## Bi₂AlSc (space group R3̄m)
rSCAN results
remark: doubtful: it includes the strain energy of another functional's geometry
formation energy: -0.17 eV/atom

## Zn₃MgF₈ (space group Immm)
DFT-PBEsol results
formation energy: -2.60 eV/atom

## In₂Sc₃La₃C₂ (space group P4̄m2)
DFT-PBEsol results
formation energy: -0.41 eV/atom

## Ga₂ScN₃ (space group P3m1)
PET-OMat-S (machine-learned potential) results
formation energy: -0.84 eV/atom